Simulation summary

1. Pt diffusion along the symmetric tilt grain boundary of hcp Ru with boundary plane (10-11) and tilt axis [1-210]: RPBE (remark: the same calculation in r2SCAN missed its lab check) E_seg relative to the most stable bulk Ru site (negative = bound) -0.06 eV
2. Ti diffusion along the coincidence interface of Ru(0001) with Ti-terminated TiN(111), matched at 16:13 surface cells, rotated by 13.9°, TiN strained by 0.3% and 0.3%: r2SCAN meta-GGA (remark: this method missed its lab check; an idealized interface) E_seg relative to the most stable bulk Ru site (negative = bound) -0.21 eV